Computed values

According to r2SCAN+rVV10, lithium tetraiodoaluminate [#115] has an enthalpy of formation of -0.94 eV/atom.
At the GW (G₀W₀@PBE) level, cubic potassium aluminate shows a computed band-gap energy of 5.27 eV.
At the DFT-PBEsol level, PtTiTe$_{4}$ [#10] (external pressure of 6 GPa) shows a computed band-gap energy of 0.00 eV.
At the DFT-PBE level, lutetium nickel borocarbide [#139] shows a N(E) within ~0.2 eV of E$_{F}$ of 0.496 states/eV per atom.
According to PBE+U, FeY$_{2}$BaO$_{5}$ [#127] has a largest local magnetic moment (spin contribution) of 3.680 μB.
At the AM05 level, Zn$_{3}$MgO$_{4}$ [#121] ((001) in-plane biaxial strain of +2.4%) shows a strain energy per atom of 3.605 meV atom⁻¹ and a mean biaxial stress (tension positive) of 1.906 GPa.
According to DFT-PBE, GePb2O6 [C222] has a computed band-gap energy of 0.66 eV.
At the PET-OMAD-S (machine-learned potential) level, GaIn$_{2}$N$_{2}$Sb [#156] shows an elastic modulus C$_{11}$ of 135.2 GPa, an elastic modulus C$_{12}$ of 69.84 GPa, an elastic modulus C$_{13}$ of 30.07 GPa, an elastic modulus C$_{33}$ of 89.72 GPa and an elastic modulus C$_{44}$ of -19.83 GPa.
At the TPSS level, CaPbTe2 [P4/mmm] (remark: doubtful) shows a hole eff. mass (directional harmonic avg.) of 0.149 m_e.
At the DFT-PBE level, ZnMgO$_{2}$ [#156] (P3m1 ordering, 17% unlike pairs) shows a configurational energy relative to the ordered P3m1 structure containing 33% unlike pairs of 2.282 meV atom⁻¹.
At the DFT-PBEsol level, an ultrathin sheet of MoNbO$_{4}$ (both in-plane lattice constants changed by +3.6%) shows a nearest-neighbor distance averaged over all atoms of 2.062 Å, a thickness between the outermost atoms of 2.329 Å, a d$_{min}$(Nb–first shell) of 2.077 Å and a first-shell Nb bond distance (max.) of 2.106 Å.
According to r2SCAN+rVV10, beta-NaFeO2-type lithium indium diselenide ((010) in-plane biaxial strain of -1%) has a hole eff. mass (directional harmonic avg.) of 0.532 m_e, a strain energy per atom of 0.963 meV atom⁻¹ and a mean biaxial stress (tension positive) of -0.572 GPa.
At the PET-OMat-S (machine-learned potential) level, PbLiMg$_{10}$ [#189] (remark: without LO-TO splitting) shows a top zone-centre optical mode of 263 cm-1.
According to DFT-PBEsol, Cd$_{4}$Zn$_{3}$SeTe$_{6}$ [#8] has a volume per atom of 30.5 Å3/atom.
According to DFT-PBE, GeSiN2O [Cm] (remark: doubtful) has a d$_{min}$(Ge–first shell) of 1.790 Å.
At the PET-OMAD-S (machine-learned potential) level, Ti$_{2}$ZrHfSi$_{4}$ [#6] (remark: without LO-TO splitting) shows a top zone-centre optical mode of 425 cm-1.